With r2SCAN+rVV10, we obtain for GaZr2Te4 (C2/m) an interband ε2 (3 eV) of 8.2 and an interband ε2 (5 eV) of 9.8.

Calculations on ScMg3Pt4 (Pmma) with DFT (r2SCAN) yield an interband ε2 (0.5 eV) of 52, an interband ε2 (0.75 eV) of 32, an interband ε2 (1 eV) of 27, an interband ε2 (1.25 eV) of 29, an interband ε2 (1.5 eV) of 30 and an interband ε2 (2 eV) of 16.

With DFT (r2SCAN), we obtain for AlPt5Sb (P4/mmm, #123) an interband ε2 (3 eV) of 12 and an interband ε2 (5 eV) of 6.2.

With DFT (r2SCAN), we obtain for Mg3Au2Zn3 (Cmcm) an interband ε2 (0.5 eV) of 165, an interband ε2 (0.75 eV) of 80, an interband ε2 (1 eV) of 52, an interband ε2 (1.25 eV) of 34, an interband ε2 (1.5 eV) of 21 and an interband ε2 (2 eV) of 15.

Calculations on GeMn3 (Pmmn, #59) with DFT (r2SCAN) yield an interband ε2 (0.5 eV) of 42, an interband ε2 (0.75 eV) of 31, an interband ε2 (1 eV) of 25, an interband ε2 (1.25 eV) of 25, an interband ε2 (1.5 eV) of 24 and an interband ε2 (2 eV) of 19.

With DFT (r2SCAN), we obtain for Al4Ga3Sr2Zn (P-4m2, #115) an interband ε2 (3 eV) of 23 and an interband ε2 (5 eV) of 4.6.

With r2SCAN+rVV10, we obtain for La4OSb2 (I4/mmm, #139) an interband ε2 (0.5 eV) of 49, an interband ε2 (0.75 eV) of 34, an interband ε2 (1 eV) of 13, an interband ε2 (1.25 eV) of 13, an interband ε2 (1.5 eV) of 9.7 and an interband ε2 (2 eV) of 8.8.

Calculations on La2Pd4Sn3Sb (P-4m2) with DFT (r2SCAN) yield an interband ε2 (3 eV) of 10 and an interband ε2 (5 eV) of 7.9.

With DFT (r2SCAN), we obtain for Ni2Y4Zn3 (P2/m, #10) an interband ε2 (0.5 eV) of 79, an interband ε2 (0.75 eV) of 54, an interband ε2 (1 eV) of 31, an interband ε2 (1.25 eV) of 23, an interband ε2 (1.5 eV) of 19 and an interband ε2 (2 eV) of 15.

With DFT (r2SCAN), we obtain for AuGe4La2Zn3 (P-4m2, #115) an interband ε2 (3 eV) of 17 and an interband ε2 (5 eV) of 7.2.

Calculations on CrPt8 (I4/mmm, #139) with DFT (r2SCAN) yield an interband ε2 (3 eV) of 15 and an interband ε2 (5 eV) of 4.8.

With DFT (r2SCAN), we obtain for Al2NiSc6 (P-62m, #189) an interband ε2 (3 eV) of 11 and an interband ε2 (5 eV) of 5.1.